Simulation summary

| crystal | space group | system | method | remark | result |
|---|---|---|---|---|---|
| MgSnS₂ | P4mm | - | HSE06@PBE | - | calculated band-gap energy 1.3 eV |
| Ga₂CS | R3m | - | PET-MAD-S 1.6 (machine-learned potential) | - | G_VRH 58.46 GPa; isotropic Young's modulus in the Voigt–Reuss–Hill (VRH) scheme 145.2 GPa; second-order elastic constant C11 223.0 GPa; second-order elastic constant C12 60.80 GPa; second-order elastic constant C13 35.10 GPa; second-order elastic constant C33 154.0 GPa |
| WCrNaS₄ | P2/m | - | PBE | - | magnetization M 0.2 μ_B/atom |
| SZO | Imma | -2.4% biaxial strain in the (001) plane, other dimensions held | HSE06@PBE | - | calculated band-gap energy 5.5 eV |
| TaTiC₂ | R3m | -2% biaxial strain in the (0001) plane | revPBE | - | DOS within ~0.2 eV of EF 0.366 states/eV per atom; avg. Fermi velocity vF 4.869 10⁵ m/s |
| beta-zirconium molybdate | - | +2% uniaxial strain along [100], other dimensions held | SevenNet-0 (machine-learned potential) | - | E_strained − E_unstrained 2.595 meV atom⁻¹; axial stress under uniaxial loading (tensile positive) 2.987 GPa |
| CdGeS₂ | I4/mcm | - | optB88-vdW | - | average volume per atom 26 Å3/atom |
| NbTiGe₂Si₂ | F222 | - | r²SCAN | - | E_f -0.4 eV/atom |
| Co₅O₈ | F4̄3m | - | LDA | doubtful: it includes the strain energy of another functional's geometry | E_f -1.3 eV/atom |
| Hf₂CaBaO₆ | Pmm2 | - | SevenNet-0 (machine-learned potential) | - | E_f -3.4 eV/atom |
| Ga₈P₃As₃Sb₂ | Pm | - | PBEsol | - | average volume per atom 23 Å3/atom |
| AgO₄I | I4̄2m | -1% biaxial strain in the (001) plane | vdW-DF | doubtful: the gap is so narrow that the bands may be crossed or inverted | calculated smallest direct gap 0.821 eV |